Simulation summary

Calculations on CoTeI (Pmmn, no. 59) with hybrid DFT (HSE06) yield a theoretical band gap of 0.00 eV.
Calculations on C14H12N4O3S (P21) with r2SCAN with spin–orbit coupling yield a r2SCAN band gap with spin-orbit coupling of 2.09 eV.